Simulation summary

[vdW-DF2] LaZn2As2 [P-3m1], (10-11) surface, 9.7 Å film: mean density of states in a window of roughly ±0.2 eV centred on EF = 0.463 states/eV per atom
[HSE] Hf2AlB6, (10-10) surface slab, ~9 Å slab cut parallel to the {11-20} planes of the hexagonal parent structure: mean density of states in a window of roughly ±0.2 eV centred on EF = 0.290 states/eV per atom
[r2SCAN+rVV10] V2Se3 [Cm, #8], Mn atom occupying a vanadium lattice site (Mn_V) (site 2 of 3), 1/12 substitution (remark: doubtful: the cells may be in different spin or electronic states, so their differences needn't come from the stated change): substitution energy E_sub = -4.15 eV
[r²SCAN] NiGa5 [I4/mcm]: lattice parameter along the a axis = 6.261 angstrom, unit-cell parameter c = 9.633 angstrom
[EAM (force field)] Heusler TiPd2Al [Fm-3m], (110) surface, 6.6 Å film: E_surf = 1.32 J/m^2
[HSE] changchengite (IrBiS): compression modulus = 145 GPa
[rVV10] SnPt3Se8 [P2/m]: mean density of states in a window of roughly ±0.4 eV centred on EF = 0.233 states/eV per atom
[AM05] TaAu4 [C2/m, #12], vanadium atom occupying a Ta lattice site, 1/6 substitution (remark: doubtful: it includes the strain energy of another functional's geometry): substitution energy E_sub = -0.24 eV
[r²SCAN] Cd3SSeTe(100) surface [Imm2, #44], 6.5 Å thin film: EA = 3.96 eV
[r²SCAN] Co4GaSe8(001) surface [F-43m, #216], 15.0 Å thin film: mean density of states in a window of roughly ±0.2 eV centred on EF = 0.444 states/eV per atom
[HSE] MgNiN [P4/mmm], (110) surface, 13.2 Å film (remark: doubtful): highest spin moment of any atom = 0.870 μ_B
[HSE] MgMo2Si2(100) surface [P4/mbm, #127], 9.9 Å thin film: workfunction = 4.17 eV
[r2SCAN+SOC] V2Mo(110) surface [I4/mmm, #139], 8.5 Å thin film: workfunction = 4.75 eV
[GGA-PBEsol] Au2AgIn2 [Pmmn, #59]: mean density of states in a window of roughly ±0.4 eV centred on EF = 0.339 states/eV per atom
[optPBE-vdW] TaMn [Pm-3m], (110) surface, 8.6 Å film (remark: doubtful: it includes the strain energy of another functional's geometry): E_surf = 3.02 J/m^2
[PET-OMat-S+D3(BJ) (machine-learned potential)] Sr4Zn2As2BiSb [Cm]: transverse acoustic velocity vT in polycrystalline form = 2.203 km s⁻¹, Debye temperature from elastic wave velocities = 234.5 K